Compound	System	Theory	Result
Y-V co-doped Pbcn HfO2 (6.25 cat.% Y, 6.25 cat.% V)	stress-free, one quasi-random Hf28Y2V2O64 cell	r2SCAN+rVV10	mean Bader net atomic charge on yttrium 2.26 e; mean Bader net atomic charge on hafnium 2.73 e; mean Bader net atomic charge on vanadium 2.38 e; mean Bader net atomic charge on oxygen -1.34 e
cation–anion codoped Pca2₁ HfO2 (Y on 6.25% of cation sites, H on 3.12% of anion sites)	stress-free, one quasi-random Hf30Y2O62H2 cell	r2SCAN+rVV10	mean Bader net atomic charge on yttrium 2.23 e; mean Bader net atomic charge on hafnium 2.73 e; mean Bader net atomic charge on oxygen -1.37 e; mean Bader net atomic charge on hydrogen -0.66 e
monoclinic (P21/c) Hf0.5Zr0.5O2 with Y on 6.25% of cation sites and Cl on 3.12% of anion sites	stress-free, one quasi-random Hf15Zr15Y2O62Cl2 cell	r2SCAN+rVV10	mean Bader net atomic charge on yttrium 2.24 e; mean Bader net atomic charge on hafnium 2.72 e; mean Bader net atomic charge on zirconium 2.67 e; mean Bader net atomic charge on oxygen -1.35 e; mean Bader net atomic charge on chlorine -0.71 e
antipolar orthorhombic (Pbca) HfO2 with Y on 12.5% of the cation sites and compensating vacancies on 3.12% of the O sites, with the dopants clustered on neighbouring sites	stress-free, Hf28Y4O62 cell	r2SCAN+rVV10	mean Bader net atomic charge on yttrium 2.24 e; mean Bader net atomic charge on hafnium 2.72 e; mean Bader net atomic charge on oxygen -1.37 e
orthorhombic antipolar ZrO2 (space group No. 61, Pbca) containing yttrium on 6.25% and vanadium on 6.25% of its cation sites	stress-free, one quasi-random Zr28Y2V2O64 cell	r2SCAN+rVV10	mean Bader net atomic charge on yttrium 2.25 e; mean Bader net atomic charge on zirconium 2.69 e; mean Bader net atomic charge on vanadium 2.35 e; mean Bader net atomic charge on oxygen -1.32 e